First-principles data

Q: What does r²SCAN give for rhombohedral CaZrO$_{3}$ (R3c, #161) (remark: signs depend on the cell's orientation)?
A: The piezoelectric stress coefficient (e15) is 1.20 C/m², the piezoelectric stress coefficient (e22) is 0.42 C/m², the piezoelectric stress coefficient (e31) is -0.01 C/m² and the piezoelectric stress coefficient (e33) is 1.86 C/m².

Q: What does r²SCAN give for melilite-type Dy$_{2}$Be$_{2}$GeO$_{7}$ (remark: signs depend on the cell's orientation)?
A: The piezoelectric stress coefficient (e14) is 0.26 C/m² and the piezoelectric stress coefficient (e36) is 0.21 C/m².

Task: estimate the r2SCAN+rVV10 and r2SCAN result for orthorhombic Ca$_{2}$MgSb$_{2}$ (Cmc2$_{1}$, #36) (remark: signs depend on the cell's orientation).
Answer: piezoelectric stress coefficient (e15) 0.01 C/m², piezoelectric stress coefficient (e24) -0.15 C/m², piezoelectric stress coefficient (e31) 0.19 C/m², piezoelectric stress coefficient (e32) -0.53 C/m² and piezoelectric stress coefficient (e33) 0.93 C/m²

Task: estimate the r2SCAN+rVV10 and r2SCAN result for stannite Ag$_{2}$CdSnS$_{4}$ (remark: signs depend on the cell's orientation).
Answer: piezoelectric stress coefficient (e14) -0.35 C/m² and piezoelectric stress coefficient (e36) -0.30 C/m²

Q: What does r2SCAN+U and HSE06 give for InV3O8 (P1) (remark: signs depend on the cell's orientation)?
A: The piezoelectric stress coefficient (e31) is 0.33 C/m², the piezoelectric stress coefficient (e32) is -0.16 C/m², the piezoelectric stress coefficient (e33) is -0.30 C/m², the piezoelectric stress coefficient (e34) is -0.10 C/m², the piezoelectric stress coefficient (e35) is -0.03 C/m² and the piezoelectric stress coefficient (e36) is 0.00 C/m².

Task: estimate the r²SCAN result for triclinic Bi$_{7}$Ta$_{3}$O$_{18}$ (P1, #1) (remark: signs depend on the cell's orientation).
Answer: piezoelectric stress coefficient (e21) 0.55 C/m², piezoelectric stress coefficient (e22) -0.55 C/m², piezoelectric stress coefficient (e23) -0.33 C/m², piezoelectric stress coefficient (e24) 0.28 C/m², piezoelectric stress coefficient (e25) -0.27 C/m² and piezoelectric stress coefficient (e26) -0.03 C/m²

Q: What does r2SCAN+U and HSE06 give for monoclinic Mn$_{6}$OF$_{11}$ (Cm, #8) (remark: signs depend on the cell's orientation)?
A: The piezoelectric stress coefficient (e11) is -0.10 C/m², the piezoelectric stress coefficient (e12) is 0.05 C/m², the piezoelectric stress coefficient (e13) is -0.10 C/m², the piezoelectric stress coefficient (e15) is -0.11 C/m², the piezoelectric stress coefficient (e24) is -0.03 C/m² and the piezoelectric stress coefficient (e26) is 0.04 C/m².

Q: What does r²SCAN give for Ga2Se2S (Cc) (remark: signs depend on the cell's orientation)?
A: The piezoelectric stress coefficient (e11) is 0.17 C/m², the piezoelectric stress coefficient (e12) is 0.12 C/m², the piezoelectric stress coefficient (e13) is -0.14 C/m², the piezoelectric stress coefficient (e15) is 0.07 C/m², the piezoelectric stress coefficient (e24) is 0.11 C/m² and the piezoelectric stress coefficient (e26) is 0.00 C/m².

Task: estimate the r²SCAN result for orthorhombic Ag$_{2}$BiAlS$_{4}$ (Pmn2$_{1}$, #31) (remark: signs depend on the cell's orientation).
Answer: piezoelectric stress coefficient (e15) 0.19 C/m², piezoelectric stress coefficient (e24) -0.17 C/m², piezoelectric stress coefficient (e31) -0.01 C/m², piezoelectric stress coefficient (e32) -0.16 C/m² and piezoelectric stress coefficient (e33) 0.51 C/m²

Task: estimate the r2SCAN+rVV10 and r2SCAN result for rhombohedral Te$_{2}$Se (R3m, #160) (remark: signs depend on the cell's orientation).
Answer: piezoelectric stress coefficient (e15) 0.16 C/m², piezoelectric stress coefficient (e22) -0.94 C/m², piezoelectric stress coefficient (e31) -0.13 C/m² and piezoelectric stress coefficient (e33) -0.46 C/m²

Q: What does r²SCAN give for orthorhombic ScNbPt$_{2}$Sn$_{2}$ (Pmn2$_{1}$, #31) (remark: signs depend on the cell's orientation)?
A: The piezoelectric stress coefficient (e15) is 0.18 C/m², the piezoelectric stress coefficient (e24) is -0.13 C/m², the piezoelectric stress coefficient (e31) is 0.11 C/m², the piezoelectric stress coefficient (e32) is -0.16 C/m² and the piezoelectric stress coefficient (e33) is 0.03 C/m².

Task: estimate the r2SCAN+U and HSE06 result for BaLuFe4O7 (P21) (remark: signs depend on the cell's orientation).
Answer: piezoelectric stress coefficient (e34) 0.71 C/m² and piezoelectric stress coefficient (e36) 0.44 C/m²

Q: What does r2SCAN+U and HSE06 give for SrLaMnNbO6 (Pc) (remark: signs depend on the cell's orientation)?
A: The piezoelectric stress coefficient (e31) is 0.00 C/m², the piezoelectric stress coefficient (e32) is -0.16 C/m², the piezoelectric stress coefficient (e33) is -0.51 C/m² and the piezoelectric stress coefficient (e35) is -0.03 C/m².

Task: estimate the r²SCAN result for half-Heusler ZrIrSb (remark: signs depend on the cell's orientation).
Answer: piezoelectric stress coefficient (e14) -0.25 C/m²

Task: estimate the r²SCAN result for rhombohedral IrNb$_{3}$(PO$_{4}$)$_{6}$ (R3, #146) (remark: signs depend on the cell's orientation).
Answer: piezoelectric stress coefficient (e11) 0.00 C/m², piezoelectric stress coefficient (e14) 0.07 C/m², piezoelectric stress coefficient (e15) 0.13 C/m², piezoelectric stress coefficient (e22) 0.11 C/m², piezoelectric stress coefficient (e31) 0.15 C/m² and piezoelectric stress coefficient (e33) 0.01 C/m²

Task: estimate the r2SCAN+rVV10 and r2SCAN result for δ-ZnCl$_{2}$ (remark: signs depend on the cell's orientation).
Answer: piezoelectric stress coefficient (e15) -0.12 C/m², piezoelectric stress coefficient (e24) -0.10 C/m², piezoelectric stress coefficient (e31) -0.05 C/m², piezoelectric stress coefficient (e32) -0.15 C/m² and piezoelectric stress coefficient (e33) 0.27 C/m²